Calculated properties

According to DFT-LDA, the Zr-Rh-Li compound ZrRh2Li (P4/mmm, No. 123) (shear strain of +2.4% between the [110] and [001] directions) has a DOS within ~0.2 eV of EF of 0.439 states/eV per atom, an average Fermi velocity of 5.170 10⁵ m/s, a total energy per atom referenced to zero strain of 1.958 meV atom⁻¹ and a tangential stress of 1.823 GPa. According to DFT-LDA, Cd2ZnSTe2 (Imm2, No. 44) has an average volume per atom of 27.7 A^3/atom. At the DFT (PBEsol) level, the copper mercury aluminum telluride CuHg2AlTe4 (Cm, No. 8) shows a bulk elastic modulus of 45 GPa. At the HSE06 hybrid DFT level, Al5N2As3 (Imm2, No. 44) (keeping the Ga5N2As3 lattice) shows a DOS within ~0.2 eV of EF of 0.020 states/eV per atom.